Calculated properties

Task: estimate the r2SCAN result for MnAuSe4 (P2/m) (spins up-up-down).
Answer: electronic DOS in a window of about ±0.4 eV centered on the Fermi energy 0.361 states/eV per atom, DOS spin polarization near E_F 11.54 % and maximum site-projected spin moment 3.968 μ_B

Q: What does r2SCAN give for B2Fe2Ni (P4/mbm) (remark: doubtful)?
A: The mean atomic volume is 8.6 A^3/atom.

Q: What does PBEsol give for HfZrO2Se2 (Pmm2)?
A: The B_0 is 100 GPa.

Task: estimate the PBEsol result for Au3Bi2KRb2 (R-3m).
Answer: B_0 19 GPa

Q: What does LDA give for BaFScSi (P4/nmm)?
A: The ΔE_f is -1.92 eV atom⁻¹.

Task: estimate the r2SCAN+D3(BJ) result for Zr2VSSe5 (P3m1).
Answer: total magnetic moment per atom 0.12 μB/atom

Task: estimate the PBEsol result for Cd3Mg2O6Zn (P2/m) (-0.5% uniaxial strain along [010]).
Answer: mean atomic volume 11.8 A^3/atom

Task: estimate the CHGNet 0.3.0 (machine-learned potential) result for tetragonal perovskite barium titanate (-2.4% uniaxial strain along [110]).
Answer: ΔE vs. the undeformed cell 5.042 meV atom⁻¹ and tension-positive uniaxial stress -4.704 GPa

Q: What does r2SCAN give for Au7Cu (Cmmm)?
A: The minimum optical phonon frequency ω_min at the Γ point (imaginary modes negative) is 38.38 cm-1.

Task: estimate the HSE06 result for SnSi5N8 (Pm) (+2.25% shear strain between [010] and [001]).
Answer: mean NN distance 1.745 Å, d_min(Sn–first shell) 1.925 Å and distance from Sn to its farthest first-shell neighbor 1.994 Å

Q: What does SevenNet-l3i5 (machine-learned potential) give for FeInMn (Pnma) (remark: doubtful: it relaxed to a cell whose proportions differ from the given one's by over 8%)?
A: The minimum optical phonon frequency ω_min at the Γ point (imaginary modes negative) is 44.50 cm-1.

Task: estimate the PBEsol result for As2MnNiSr (I-4m2).
Answer: mass density 6.297 g/cm3, mean NN distance 2.551 Å, lattice parameter a 3.992 Å, cell parameter along the c axis 11.62 Å and ⟨d⟩ from the Mn site to its 4 NNs 2.376 Å

Task: estimate the TASK result for HfPoSe4 (P2/m).
Answer: theoretical band gap 1.89 eV

Task: estimate the SOGGA result for AlRe8Ti3 (P3m1) (-1.5% biaxial strain in the (0001) plane) (remark: doubtful: the average over energy may be far from the value at the Fermi level itself, and can even change the other way).
Answer: electronic DOS in a window of about ±0.4 eV centered on the Fermi energy 0.802 states/eV per atom

Task: estimate the r2SCAN+D3(BJ) result for C7H5N3S6 (P-1).
Answer: ΔE_f 0.20 eV atom⁻¹

Task: estimate the PBEsol result for Cd3CeLaPb3 (P-4m2) (-1.2% biaxial strain in the (100) plane).
Answer: electronic DOS in a window of about ±0.2 eV centered on the Fermi energy 1.236 states/eV per atom, ΔE vs. the undeformed cell 2.363 meV atom⁻¹ and mean in-plane stress σ_∥ (positive = tensile) -1.183 GPa